Calculated properties

With ωB97X-D3(BJ), we obtain for the gas-phase ligand exchange Ir(acac)(cod) + SiH3N(CH3)2 → Ir(N(CH3)2)(cod) + SiH3OC(CH3)(CHC(CH3)(O)) (acac: acetylacetonate, cod: 1,5-cyclooctadiene) a Ir-N distance (new bond in the first product) of 1.94 Å, a Ir-N Mayer bond order (new bond in the first product) of 0.84 and a Hirshfeld charge on the Ir in the first product of 0.25 e.

Calculations on the reactant complex of the gas-phase protolysis Ir(Me-amd)(CO)2 + HI → IrI(CO)2 + HMe-amd (singlet; HMe-amd: N,N'-dimethylacetamidine, Me-amd: N,N'-dimethylacetamidinate) with ωB97X-D3(BJ) yield a Ir-N distance (bond that the reaction breaks) of 2.08 Å, a Ir-N Mayer bond order (bond that the reaction breaks) of 1.09, a H-I distance (bond that the reaction breaks) of 1.75 Å, a H-I Mayer bond order (bond that the reaction breaks) of 0.68, a Ir-I distance (bond that the reaction forms) of 3.56 Å and a Ir-I Mayer bond order (bond that the reaction forms) of 0.18.